rVV10 gives Ta2CrS5Se in Cm a density of states within about 0.4 eV of the Fermi level of 0.409 states/eV per atom, a spin polarisation near the Fermi level of -62.94 % and a largest spin moment on one atom of 1.754 μB. HSE06 gives Sc<sub>3</sub>RhPt<sub>3</sub> in R-3, rhombohedral a density of states within about 0.4 eV of the Fermi level of 0.376 states/eV per atom. HSE06 predicts that a neutral Al vacancy (next to 6 Al, 4 Ni and 4 Pt) in RuPtNi<sub>2</sub>Al<sub>4</sub> in P4mm, tetragonal (32 atoms/cell) has a density of states within about 0.4 eV of the Fermi level of 0.251 states/eV per atom. HSE06 predicts that CaSc<sub>4</sub>Se<sub>5</sub> in C2/m, monoclinic has a density of states within about 0.4 eV of the Fermi level of 0.335 states/eV per atom. HSE06 predicts that Cu<sub>5</sub>Hg<sub>2</sub>Al in Fmmm, orthorhombic has a density of states within about 0.4 eV of the Fermi level of 0.206 states/eV per atom. PBEsol+SOC predicts that NpSi<sub>2</sub> (neptunium disilicide) in C2/c, monoclinic has a density of states within about 0.4 eV of the Fermi level of 1.601 states/eV per atom, a largest spin moment on one atom of 2.945 μB and a largest orbital moment on one atom, in size of 2.646 μB. HSE06 gives In<sub>5</sub>Sn<sub>2</sub>Bi<sub>4</sub> in P2/m, monoclinic a density of states within about 0.4 eV of the Fermi level of 0.433 states/eV per atom. r2SCAN gives Zn substituting for Cu in Y2CuAl3 in P3m1 (1 in 4) a density of states within about 0.4 eV of the Fermi level of 0.386 states/eV per atom. PBEsol gives AlB2-type yttrium disilicide a density of states within about 0.4 eV of the Fermi level of 0.520 states/eV per atom. vdW-DF-cx predicts that Ta<sub>5</sub>WAl<sub>2</sub>C<sub>4</sub> in P-3m1, trigonal has a density of states within about 0.4 eV of the Fermi level of 0.311 states/eV per atom. HISS predicts that Ru substituting for In in Bi2Te3-type In2Te3 in R-3m (1 in 14) has a density of states within about 0.4 eV of the Fermi level of 0.230 states/eV per atom. HSE06 predicts that a neutral Rh vacancy in LaRh<sub>2</sub>CoB in P4/mmm, tetragonal (30 atoms/cell) has a density of states within about 0.4 eV of the Fermi level of 0.298 states/eV per atom, a spin polarisation near the Fermi level of -16.74 %, a net spin moment of the cell of 8.477 μB and a largest spin moment on one atom of 1.742 μB. LDA predicts that Ru substituting for Ir in TiIrAl<sub>5</sub> in P4/mmm, tetragonal (sublattice concentration 1/4) has a density of states within about 0.4 eV of the Fermi level of 0.434 states/eV per atom. PBEsol predicts that a Be substitutional in hcp iron (sublattice concentration 1/36) (remark: doubtful: it relaxed to a cell whose proportions differ from the given one's by over 8%) has a density of states within about 0.4 eV of the Fermi level of 1.208 states/eV per atom, a spin polarisation near the Fermi level of 1.64 %, a net spin moment of the cell of 3.004 μB and a largest spin moment on one atom of 0.939 μB. r2SCAN gives CaLaPd<sub>5</sub>P<sub>2</sub> in P4/mmm, tetragonal a density of states within about 0.4 eV of the Fermi level of 0.233 states/eV per atom. r2SCAN gives a free-standing 2D crystal of HfVS<sub>2</sub>Se<sub>2</sub> a density of states within about 0.4 eV of the Fermi level of 0.361 states/eV per atom, a spin polarisation near the Fermi level of 75.43 % and a largest spin moment on one atom of 1.348 μB. PBEsol gives Pb substituting for Bi in Ba<sub>5</sub>Bi<sub>3</sub> in P6<sub>3</sub>/mcm, hexagonal (sublattice concentration 1/12) a density of states within about 0.4 eV of the Fermi level of 0.483 states/eV per atom. MVS gives CaNbBi<sub>2</sub>O<sub>8</sub> in Cmmm, orthorhombic a density of states within about 0.4 eV of the Fermi level of 0.152 states/eV per atom. HSEsol gives a neutral Zn vacancy in Y<sub>6</sub>RhZn in C2/m, monoclinic (32 atoms/cell) a density of states within about 0.4 eV of the Fermi level of 0.972 states/eV per atom. LDA gives neutral interstitial O in PtNi<sub>5</sub>Al<sub>6</sub> in Pmmm, orthorhombic (24 atoms/cell) a density of states within about 0.4 eV of the Fermi level of 0.367 states/eV per atom. r2SCAN predicts that Zn substituting for Sc in YScPd in P31m, trigonal (sublattice concentration 1/9) has a density of states within about 0.4 eV of the Fermi level of 0.940 states/eV per atom. HSE03 gives neutral interstitial B in Hf<sub>2</sub>AgCu in P4mm, tetragonal (32 atoms/cell) a density of states within about 0.4 eV of the Fermi level of 0.391 states/eV per atom. PBEsol predicts that Ni substituting for Pd in Pd3In7 in Im-3m (1 in 12) has a density of states within about 0.4 eV of the Fermi level of 0.233 states/eV per atom. r²SCAN+SOC gives ordered CaAuMg<sub>1.5</sub>Zn<sub>0.5</sub>Ga in C2, monoclinic a density of states within about 0.4 eV of the Fermi level of 0.375 states/eV per atom.